First-principles data

crystal & symmetry & case & theory & remark & result & lab value \\
\hline
CaLaGa$_{4}$ & F-43m, #216 & - & rev-vdW-DF2 & - & DOS near E$_{F}$ (about ±0.4 eV) 0.549 states/eV per atom & - \\
Hf$_{2}$Ni$_{8}$AgHg & P-4m2, #115 & 1 + 1 superlattice & SCAN & - & DOS near E$_{F}$ (about ±0.4 eV) 0.674 states/eV per atom & - \\
CoPt$_{3}$Al$_{2}$ & Cm, #8 & - & DFT (r2SCAN) & - & DOS near E$_{F}$ (about ±0.4 eV) 0.494 states/eV per atom; near-E$_{F}$ spin polarization -34.76 %; maximum local spin moment 1.716 μB & - \\
indium bismuthide & P2/m, #10 & 3 + 3 superlattice & SCAN+rVV10 & doubtful & DOS near E$_{F}$ (about ±0.4 eV) 0.429 states/eV per atom & - \\
NbVRu$_{4}$Zn$_{2}$ & P4/mmm, #123 & 2 + 2 superlattice & DFT (r2SCAN) & - & DOS near E$_{F}$ (about ±0.4 eV) 0.597 states/eV per atom & - \\
B2 CoFe & Pm-3m, #221 & - & OFR2 & - & DOS near E$_{F}$ (about ±0.4 eV) 0.689 states/eV per atom; near-E$_{F}$ spin polarization -57.87 %; maximum local spin moment 2.807 μB & ordered moment 2.9 μB (for Fe) \\
Sr2Ag2AsBi & P3m1 & - & DFT (r2SCAN) & doubtful & DOS near E$_{F}$ (about ±0.4 eV) 0.058 states/eV per atom & - \\
TaNbWAl & P4/mmm, #123 & 4 + 4 superlattice & MS-B86bl & doubtful: the k-mesh, or the interpolation on it, may be too coarse & DOS near E$_{F}$ (about ±0.4 eV) 0.672 states/eV per atom & - \\
YCu$_{3}$P$_{2}$ & P-3m1, #164 & - & WC & - & DOS near E$_{F}$ (about ±0.4 eV) 0.109 states/eV per atom & - \\
HfCoNiSi$_{3}$ & R3m, #160 & - & DFT (LDA) & - & DOS near E$_{F}$ (about ±0.4 eV) 0.399 states/eV per atom & - \\
NiSnBiSb & Pm, #6 & 1 + 1 superlattice & WC & - & DOS near E$_{F}$ (about ±0.4 eV) 0.613 states/eV per atom & - \\
AgLaPt2Al2 & P-3m1 & - & DFT (r2SCAN) & - & DOS near E$_{F}$ (about ±0.4 eV) 0.445 states/eV per atom & - \\
V$_{2}$Ru$_{4}$ZnSi & P4/mmm, #123 & 1 + 1 superlattice & DFT (PBEsol) & - & DOS near E$_{F}$ (about ±0.4 eV) 0.333 states/eV per atom & - \\
LaYC$_{4}$ & P4/mmm, #123 & 1 + 1 superlattice & DFT (r2SCAN) & - & DOS near E$_{F}$ (about ±0.4 eV) 0.275 states/eV per atom & - \\
NbPt2 & Immm & - & LDA (VWN) & - & DOS near E$_{F}$ (about ±0.4 eV) 0.569 states/eV per atom & - \\
WCr5 & Cmmm & - & DFT (PBEsol) & - & DOS near E$_{F}$ (about ±0.4 eV) 0.762 states/eV per atom & - \\
Y$_{6}$AsPTe$_{4}$ & P2/m, #10 & 1 + 1 superlattice & revTPSS & - & DOS near E$_{F}$ (about ±0.4 eV) 0.484 states/eV per atom & - \\
Pt$_{4}$Ag$_{2}$InGa & P4/mmm, #123 & 1 + 1 superlattice & DFT (PBEsol) & - & DOS near E$_{F}$ (about ±0.4 eV) 0.266 states/eV per atom & - \\
La$_{4}$GePTe$_{2}$ & Cmmm, #65 & - & DFT (LDA) & - & DOS near E$_{F}$ (about ±0.4 eV) 0.414 states/eV per atom & - \\
MnS2 & P63/mmc & - & HLE17 & - & DOS near E$_{F}$ (about ±0.4 eV) 0.389 states/eV per atom; near-E$_{F}$ spin polarization 51.29 %; maximum local spin moment 3.408 μB & MnS2 (Pa-3): ordered moment 5 μB (for Mn, 4.2 K) \\
Mg$_{2}$Ag$_{3}$Hg & P-3m1, #164 & - & hybrid DFT (HSE06) & - & DOS near E$_{F}$ (about ±0.4 eV) 0.228 states/eV per atom & - \\
ZnSnGePAs & P1 & - & DFT (PBEsol) & - & DOS near E$_{F}$ (about ±0.4 eV) 0.100 states/eV per atom & - \\
HfPtCo$_{4}$ & F-43m, #216 & - & DFT (r2SCAN) & - & DOS near E$_{F}$ (about ±0.4 eV) 1.082 states/eV per atom; near-E$_{F}$ spin polarization -63.72 %; maximum local spin moment 1.794 μB & - \\
TiNbNi$_{2}$Cu$_{2}$ & P-3m1, #164 & - & DFT (r2SCAN) & - & DOS near E$_{F}$ (about ±0.4 eV) 0.865 states/eV per atom & - \\